| Crystal | System | Functional | Remark | Molecular ΔE_ads (negative for binding) [eV] |
|---|---|---|---|---|
| amorphous SiO2 surface with an OH density of 4.1 nm⁻² | tris(acetylacetonato)ruthenium adsorbed on a full inhibitor layer of acetic acid (bound by AcOH + OH* → C2H3O2* + H2O; 3.4 per nm²), less one molecule per cell,, lateral cell area: 1.45 nm² | optB88-vdW//r2SCAN+rVV10 | not checked against measurements; crowded by its periodic images; one patch of a glass that a learned potential made; the slab has a lower form | -1.61 |
| bare tungsten(110) | (cyclopentadienyl)tris(dimethylamido)hafnium adsorbed on a full inhibitor layer of trimethoxy(propyl)silane (bound by Si(nPr)(OMe)3 → SiC5H13O2* + CH2O* + ½ H2; 2.0 per nm²), lateral cell area: 1.48 nm² | r2SCAN+rVV10 | not checked against measurements | -0.92 |
| bare ruthenium(0001) | RuO4 adsorbed on a full inhibitor layer of ethanethiol (bound by EtSH → C2H5S* + ½ H2; 6.3 per nm²), less one molecule per cell,, lateral cell area: 1.57 nm² | r2SCAN+rVV10 | not checked against measurements; the inhibitors move aside, over an unknown barrier | -3.32 |
| amorphous HfO2 with 6.7 OH per nm² | dimethylbis(methylcyclopentadienyl)hafnium adsorbed on a full inhibitor layer of butanethiol (bound by BuSH + OH* → C4H9S* + H2O; 3.3 per nm²), 1.19 nm² cell | rev-vdW-DF2//r2SCAN+rVV10 | not checked against measurements; one patch of a glass that a learned potential made | -0.73 |
| clean TiN (100) facet | bis(ethylbenzene)molybdenum adsorbed on a full inhibitor layer of butanethiol (bound by BuSH → C4H9S* + ½ H2; 5.6 per nm²), less one molecule per cell,, lateral cell area: 1.78 nm² | r2SCAN+rVV10 | not checked against measurements; a structure isn't fully relaxed; its electronic state is in doubt; the reference layer relaxed to a lower form | -0.72 |
| bare copper(111) | RuO4 adsorbed on a full inhibitor layer of ethanethiol (bound by EtSH → C2H5S* + ½ H2; 6.1 per nm²), lateral cell area: 1.48 nm² | r2SCAN+rVV10 | not checked against measurements; the adsorbed precursor is ionized, so this holds only at about one per cell | -1.06 |
| amorphous Si3N4 film surface with NH2 and NH site densities of 4.3 and 4.3 nm⁻², respectively | bis(acetylacetonato)dioxomolybdenum adsorbed on a full inhibitor layer of acetylacetone (enol) (bound by Hacac + NH2* → C5H7O2* + NH3; 3.4 per nm²), less one molecule per cell,, lateral cell area: 1.16 nm² | ωB97M-V//r2SCAN+rVV10 | not checked against measurements; crowded by its periodic images; one patch of a glass that a learned potential made; the slab has a lower form | -1.17 |
| amorphous Al2O3 surface with an OH density of 7.2 nm⁻² | MoF6 adsorbed on a full inhibitor layer of ethanol (bound by EtOH + OH* → C2H5O* + H2O; 5.4 per nm²), lateral cell area: 1.11 nm² | rev-vdW-DF2//r2SCAN+rVV10 | not checked against measurements; one patch of a glass that a learned potential made; the adsorbed precursor has a lower state, perhaps behind a barrier; the slab has a lower form | -0.33 |
| Si(100)-(2×1), with one H on each dimer atom, carrying the product of Mo(CO)6 → Mo(CO)5* + CO | H2 adsorbed, 1.18 nm² cell | HSE06-D3(BJ)//r2SCAN+rVV10 | not checked against measurements | -0.09 |
| bare Mo(110) | bis(ethylcyclopentadienyl)ruthenium adsorbed on a full inhibitor layer of bis(dimethylamino)dimethylsilane (bound by SiMe2(NMe2)2 → SiC6H17N2* + ½ H2; 2.0 per nm²), 1.54 nm² cell | rev-vdW-DF2//r2SCAN+rVV10 | not checked against measurements | -0.68 |
| amorphous Ta2O5 with 4.7 OH groups per square nanometer and the Mo(CO)5 adsorbate left when Mo(CO)6 reacts and CO leaves | H2 adsorbed, lateral cell area: 1.27 nm² | rev-vdW-DF2//r2SCAN+rVV10 | not checked against measurements; one patch of a glass that a learned potential made; the slab has a lower form | -0.10 |
| bare iridium(111) | H2 adsorbed, lateral cell area: 1.02 nm² | optB88-vdW//r2SCAN+rVV10 | not checked against measurements | -0.05 |